Calculated properties

HSE06 gives F_i in alpha-quartz SiO2 (most favourable atomic arrangement for each defect charge) (remark: the supercell may bias an open shell's anisotropy; it may have changed its form; not checked against measurements) a thermodynamic transition level ε(0/-1) relative to the valence band maximum under -2% biaxial strain in the (001) plane of 2.034 eV.

HSE06 predicts that V_O-Cl_O in monoclinic ZrO2 (most favourable atomic arrangement for each defect charge) (remark: the supercell may bias an open shell's anisotropy; its two charges lie on unlike sites or axes; a charge isn't stable at this strain; not checked against measurements) has a thermodynamic transition level ε(+2/+1) relative to the valence band maximum under -2% biaxial strain in the (001) plane of 3.916 eV.

HSE06 predicts that W_i in GaN (most favourable atomic arrangement for each defect charge) (remark: it may have changed its form; not checked against measurements) has a thermodynamic transition level ε(+4/+3) relative to the valence band maximum under -2% biaxial strain in the (001) plane of 0.830 eV.

HSE06 gives Si_Hf in monoclinic HfO2 (most favourable atomic arrangement for each defect charge) (remark: the supercell may bias an open shell's anisotropy; it may have changed its form; not checked against measurements) a thermodynamic transition level ε(+1/0) relative to the valence band maximum under -2% biaxial strain in the (001) plane of 0.765 eV.